DFT results

francium rubidium gold antimonide (Fr3Rb2AuSb2) in R-3m, No. 166, 121Sb Mössbauer spectrum; r²SCAN+rVV10; isomeric shift of Sb referred to InSb: 0.93 mm/s; electric quadrupole interaction parameter eQV_zz for antimony: -5.68 mm/s; Vzz at the Sb nucleus: 13.0 ×10²¹ V/m²; asymmetry parameter η of the Sb EFG tensor: 0.00
zirconium iron nickel arsenide (Zr4FeNiAs2) in Pm, No. 6; DFT (r2SCAN); total magnetic moment per atom: 0.00 μ_B/atom